cubic Na3LiCl4 [Pm-3m] was studied in DFT-PBEsol (remark: doubtful: the cell and its end members may not have kept one structure), where its energy of mixing from LiCl and NaCl in the Fm-3m structure equals 26.16 meV/atom.
Within DFT-HSE06, NaLiCl2 [P4/mmm] (remark: doubtful: it includes the strain energy of another functional's geometry) is found to have an energy of mixing from LiCl and NaCl in the Fm-3m structure of 37.18 meV/atom.